Simulation summary

With r²SCAN on r²SCAN+rVV10 geometries, we obtain for a slab model of the monoclinic Hf₀.₅Zr₀.₅O₂ (001) surface (P21/c, free-standing, 6 cation layers) (Hf and Zr planes in alternation, 2×1 cell, bare slab, 1 Ca substituted for Hf and 1 O vacancy per 53 Å² cell, dopants at mid-thickness) (remark: not checked against measurements) a Ca solution energy with rock-salt CaO as the Ca source and monoclinic HfO₂ as the sink of 1.114 eV per Ca.

With HSE06, we obtain for copper interstitial close to the amorphous HfO₂/amorphous InGaZn₄O₇ interface (located 1.7 Å inside the amorphous InGaZn₄O₇ layer from interface 2, coordinated by 4 O at charge +3 and by 3 O + 2 Zn at charge +1) (remark: one site in one model; shallow levels aren't counted; includes a wider rearrangement of the stack; the defect moves or rebonds away from this site; its depth differs with its charge) an energetically favored charge state with the Fermi level at the top of the valence band of amorphous InGaZn₄O₇ of 3 e and a q(EF = E_CBM), a-InGaZn₄O₇ of 2 e.

With rev-vdW-DF2, we obtain for an ordered monolayer of the alcohol C10H5F17O (R-OH → RO* + H*, R = 1H,1H,2H,2H-perfluorodecyl, H* on a surface anion) on pristine m-HfO₂(001) (coverage 1.9 molecules nm⁻², 1 per surface cell) (remark: not checked against measurements; the surface may rebuild to a lower form; the reference surface relaxed to a lower form) a SAM formation energy per molecule vs the unfunctionalized surface and gas-phase precursor (negative if exothermic) of -3.02 eV and a ΔE_rxn per unit area (vs uncoated surface + gas, negative if exothermic) of -5.7 eV/nm².

With B3LYP-D4/C-PCM with no outer waters, we obtain for [Mg(C₄H₅O₆)(H₂O)₅]+ in water (octahedral, singlet, ligand bound by 1 carboxyl O, protonated at alcohol O ×2 and carboxyl O; ligand, in any protonation state: L-tartrate) a magnesium–carboxyl oxygen bond length of 2.049 Å, a shortest Mg–O(water) distance of 2.090 Å and a longest Mg–OH2 bond length of 2.104 Å.

With HSE06 on r²SCAN geometries, we obtain for an O atom (bonded to 2 In and 1 Zn; 2.73 Å from the defect) at an O vacancy with one H 2.1 Å away (charge -1; as H on metal; the missing O was bonded to 2 In and 2 Zn; the metals nearest to the vacant site are In at 1.4 Å, Zn at 2.2 Å, Zn at 2.6 Å, Zn at 2.7 Å and In at 2.7 Å) in amorphous In-Ga-Zn oxide (In:Ga:Zn = 5:1:6) (remark: such values missed their lab check; a learned potential made the glass; the structure isn't a minimum in HSE06; it may ionize in a larger cell; metals trap two of the electrons, and in HSE06 such forms are almost never as stable as charge +1) a ¹⁷O NMR quadrupolar coupling parameter C_Q of 4.40 MHz.

Calculations on Zn on Al's site next to a vacancy of Al in wurtzite AlN (space group P63mc) (net spin 3 μB at charge -1 and 2 μB at charge -2) with DD-r²SCAN (remark: the spin is unsure; the pair isn't bound at some charges; such values missed their lab check) yield a photon energy of vertical emission on electron capture at charge -1, if radiative of 3.07 eV, a vertical photoionization energy for electron emission from charge state -2 of 4.53 eV, a vertical emission energy for radiative hole capture at charge state -2 of 2.12 eV and an optical ionization energy (vertical) for hole detrapping from charge -1 of 3.58 eV.

Calculations on palladium in an interstitial position in ZrSiO₄ (zirconium silicate) (space group I4₁/amd) (in the lowest-energy configuration along its migration path) with HSE06 (remark: a rival form or path lies close; not checked against measurements) yield a defect relaxation volume for q = 0 of 11.0 Å3.

With r²SCAN ΔSCF on r²SCAN+rVV10 geometries, we obtain for a C atom (bonded to H and 2 C) of intact adsorbed acetylacetone (enol) on pristine (11̄02) facet of α-phase Al₂O₃ (coverage 0.82 × 10¹⁴ cm⁻²) (remark: at best metastable, as a reacted form is lower) a C 1s BE (vs. E_vac of the adsorbate-free surface, one-point calibration to experiment) of 290.86 eV.

With transition-state theory on r²SCAN+rVV10, we obtain for one Ni adatom at the triangular-microfaceted B step of the Os(0001) surface (remark: this method missed its lab check on barriers) a hopping rate per path for step descent at 25 °C of 21000 s⁻¹, a hopping rate per path for step descent at 100 °C of 870000 s⁻¹, a hopping rate per path for step descent at 250 °C of 6.2e+07 s⁻¹ and a hopping rate per path for step descent at 400 °C of 6.6e+08 s⁻¹.

Calculations on the reaction NH* → N* + H* (decomposition of an adsorbed fragment; the group's H moves to a surface Ge atom that is two bonds from its site) bridging the two atoms of one dimer (Ge and Ge) on otherwise adsorbate-free Ge(001)-(2×1) (2.56 nm² surface cell) with r²SCAN+rVV10 (remark: this method missed its lab check on barriers; a state with two lone dangling bonds may have a lower, spin-polarized form; other bonds change too; the forward barrier counts from a state in which a bond has already changed; the surface rearranged as it relaxed) yield a reaction barrier referenced to the starting point of the path of 2.16 eV and a barrier for the reverse reaction of 1.08 eV.

With r2SCAN, we obtain for H interstitial in 1:2:4 (Ga:Sn:Zn) amorphous Ga-Sn-Zn oxide (q = +1, hydroxyl with O–Sn = 2.01 Å and O–Zn = 2.05 Å, next O at 2.12 Å from H) (remark: a learned potential made the glass; this method's wavenumbers just missed their lab check) an O-H stretching mode frequency (harmonic) of 3665 cm⁻¹, an oxygen–hydrogen bond length of 0.970 Å and a Bader net charge on hydrogen of 0.60 e.

With r²SCAN molecular dynamics, we obtain for a recoiling In atom in InGaAs2 (CuAu-ordered zinc blende structure, bonded to 4 As, 144-atom cell at 0 K, kicked along [0.59 -0.24 1], 47° from pointing at a bonded neighbour, on a line that passes 1.1 Å from the As atom 4.7 Å ahead) (remark: not checked against measurements) a stored energy of the relaxed damage for a recoil energy of 13.1 eV of 3.86 eV and a stored energy of the relaxed damage for a recoil energy of 14.3 eV of 4.80 eV.